Calculated properties

With r2SCAN+rVV10, we obtain for an Al atom (in C2H5Al; bonded to C, and to 2 N and Ga of the surface) of reacted AlEt3 (split into C2H5Al (on Ga and N) and 2 × C2H5 (on Ga)) on clean (10-10) surface of GaN (surface coverage 1.01 nm⁻²) (remark: other products may be lower) a bond length Al-C of 1.95 Å, a bond length Al-N (to the surface) of 1.88 Å, a bond length Al-Ga (to the surface) of 2.45 Å and a height above the adsorbate-free surface's top heavy atom of 1.3 Å. Calculations on an Al atom (in C2H6Al; bonded to 2 C, and to 3 Cu of the surface) of the adsorbed product of the step AlMe3 → AlMe2* + Me* on clean Cu(111) (surface coverage 1.14 nm⁻²) with r2SCAN+rVV10 (remark: the product may have lower forms) yield a bond length Al-C of 1.97 Å, a shortest bond length Al-Cu (to the surface) of 2.49 Å, a longest bond length Al-Cu (to the surface) of 2.83 Å and a height above the adsorbate-free surface's top heavy atom of 2.1 Å.